DFT results

When Ga2SbP (I-42d, no. 122) is calculated with DFT (r2SCAN), the shear modulus is 45 GPa and the Young's modulus is 111 GPa.
We ran AMSET without the carriers' screening of phonons (r2SCAN's bands fitted to HSE06's, with spin-orbit coupling) on ScGa(BO3)2 (R-3, no. 148) and found that its mobility of electrons at 900 K by AMSET is 0.0 cm²/(V s), its peak power factor with electrons at 900 K by AMSET is 1.8 μW/(cm K²), its Seebeck coefficient with 10¹⁹ electrons per cm³ at 900 K by AMSET is -622 μV/K, its peak figure of merit with electrons at 900 K for an assumed lattice is 0.16, its mobility of electrons at 900 K by AMSET along the second-best axis is 0.0 cm²/(V s) and its rate at which polar phonons scatter electrons in the pure crystal at 900 K is 1234.2 per ps.
When hafnium iridium boride (Hf2Ir6B) (Fm-3m, no. 225) is calculated with linear response in PBEsol, the electron-phonon coupling λ is 0.23.
We ran Boltzmann equation in r2SCAN on chromium titanium vanadium selenide (CrTiVSe4) (Cm, no. 8) (remark: without scattering by spins) and found that its ratio of the best direction's lattice thermal conductivity to the worst's at 300 K by the Boltzmann equation in r2SCAN is 1.40, its lattice thermal conductivity in its worst direction at 300 K by the Boltzmann equation in r2SCAN is 5.06 W/(m K) and its mean lattice thermal conductivity in r2SCAN at 300 K is 6.03 W/(m K).
When the (101) surface of Li2MgGeTe4 (I-42m) is calculated with DFT (r2SCAN) (remark: may be polar), the surface energy is 0.40 J/m².
We ran G0W0@r2SCAN on Ca2Pd3Au intermetallic (R-3m, no. 166) and found that its lifetime of electrons at 2 eV by G0W0 is 9.0 fs, its inelastic mean free path of electrons at 2 eV by G0W0 is 3.7 nm, its inelastic mean free path of electrons at 5 eV by G0W0 is 0.7 nm, its lifetime of holes at 2 eV by G0W0 is 7.2 fs and its inelastic mean free path of holes at 2 eV by G0W0 is 1.68 nm.
We ran DFT (r2SCAN) on the (0001) surface of beta-BaZr(PO4)2 and found that its ionization potential is 5.30 eV.
When cadmium zinc sulfide (Cd2ZnS3) (Cmc2_1, no. 36) is calculated with hybrid DFT (HSE06), the calculated least direct gap is 2.50 eV.
We ran derived from AMSET without the carriers' screening of phonons (r2SCAN's bands fitted to HSE06's, with spin-orbit coupling), and from the phonons' Boltzmann equation (r2SCAN+rVV10) on magnesium gallium tin nitride (MgGa2SnN4) (I-42m, no. 121) and found that its peak figure of merit with electrons at 900 K for the lattice scaled from 300 K is 0.021.
We ran hybrid DFT (HSE06) on yttrium gallium sulfide (Y3GaS2) (Immm, no. 71) and found that its energy of formation is -1.72 eV per atom.
We ran DFT (r2SCAN) on holmium copper germanide (HoCuGe) (P6_3mc, no. 186) and found that its plasma energy in r2SCAN is 2.06 eV, its Drude lifetime of the electrons at 300 K is 32.8 fs, its rise of the phonon-limited resistivity with temperature at 300 K is 0.356 % per K, its ratio of the highest to the lowest resistivity by direction is 3.27 and its phonon-limited resistivity at 300 K along the best direction is 26.97 μΩ cm.
When gallium aluminum nitride (Ga3AlN4) (Pmn2_1, no. 31) is calculated with DFT (r2SCAN), the shear modulus is 118 GPa and the Young's modulus is 297 GPa.
We ran DFT (r2SCAN) on Y2W2O7 (R3m) and found that its ratio of the second-greatest to the greatest of the three principal plasma energies is 1, its share of sunlight that a flat surface absorbs is 80 %, its transmittance of daylight through a film 10 nm thick is 79 %, its plasmonic quality −ε1/ε2 at 633 nm is 0.00, its reflectance at 633 nm is 13 % and its contrast of the reflectance between polarisations at 633 nm is 7 points.
When the (311) surface of copper titanium telluride (Cu3TiTe4) (P-43m, no. 215) is calculated with DFT (PBEsol), the surface energy is 0.55 J/m².
We ran DFT (r2SCAN) on CaSc3Ni8 intermetallic (R3m, no. 160) and found that its calculated band gap is 0.00 eV.
When PrPtAl intermetallic (P-62m, no. 189) is calculated with PBEsol with the coupling to phonons, the Sommerfeld coefficient γ is 6.69 mJ/(mol K²).
We ran Boltzmann equation in PET-MAD, on a structure that the potential relaxed and DFT didn't on stannite CuZn2GaS4 (temperature: 300) and found that its mean lattice thermal conductivity at 300 K by the Boltzmann equation in a learned potential is 11.90 W/(m K), its lattice thermal conductivity in its best direction at 300 K by the Boltzmann equation in a learned potential is 12.06 W/(m K), its lattice thermal conductivity in its worst direction at 300 K by the Boltzmann equation in a learned potential is 11.56 W/(m K), its ratio of the best direction's lattice thermal conductivity to the worst's at 300 K by the Boltzmann equation in a learned potential is 1.04, its mean lattice thermal conductivity with one isotope of each element at 300 K by the Boltzmann equation in a learned potential is 12.05 W/(m K) and its mean width of the phonons, as a share of their frequency, at 300 K by the Boltzmann equation in a learned potential is 2.59 %.
When Cu5Ge (R32) is calculated with anisotropic Eliashberg theory in r2SCAN, the superconducting temperature by anisotropic Eliashberg theory in r2SCAN, with any correction for spin-orbit coupling is 0.0 K.
When potassium palladium arsenide (K2PdAs2) (Cmcm, no. 63) is calculated with DFT (r2SCAN), the density is 3.94 g/cm³, the energy above competing phases is -75 meV/atom and the cohesive energy is 2.94 eV/atom.
When zirconium chloride (ZrCl2) (P6_3/mmc, no. 194) is calculated with a thermal average over PBEsol's bands (fitted to HSE06's), the electrons' conductivity mass on HSE06's bands is 0.679 mₑ.
We ran DFT (r2SCAN) on strontium yttrium silver sulfide (Sr2YAg5S6) (C2/m, no. 12) and found that its bulk modulus is 62 GPa.
We ran DFT (r2SCAN) on yttrium zinc sulfide (Y4ZnS2) (Cmcm, no. 63) and found that its volume is 24.2 Å³ per atom.
We ran DFT (r2SCAN) on Be2GeSiN4 (I-4, no. 82) and found that its energy of formation is -1.07 eV per atom.
We ran DFT (r2SCAN) on Sr3CaPt (Cm) and found that its volume is 40.0 Å³ per atom.